Computed values

1. C substituting for O near the a-Al2O3/a-InGaZnO4 interface, 1.2 Å into the a-InGaZnO4 from interface 1: HISS (remark: one site in one model; one charge is only metastable; includes a wider rearrangement of the stack; its depth differs with its charge; the same calculation in HSE06 missed its lab check) thermodynamic charge-state transition energy (0/-1) measured from the valence band top of amorphous InGaZnO4 4.84 eV, thermodynamic charge-state transition energy (0/-2) measured from the valence band top of amorphous InGaZnO4 4.67 eV
2. O-vacancy defect near the interface of an amorphous SiO2 film on amorphous InGaZnO4 (model #2), layer: amorphous InGaZnO4, distance from interface 1: 0.5 Å, bonded atoms: 1 In + 1 Si + 1 Zn: TASK (remark: one site in one model; the glass itself may hold the carrier; includes a wider rearrangement of the stack; not converged with the cell's size; a lower structure may be missing; the same calculation in HSE06 missed its lab check) thermodynamic charge-state transition energy (+2/0) measured from the valence band top of amorphous InGaZnO4 1.97 eV